[PET-OMAD-S (machine-learned potential)] Hf5Nb2N7 in C2/m, No. 12 (remark: without LO-TO splitting): maximum zone-center phonon frequency (no LO-TO splitting) = 606 cm-1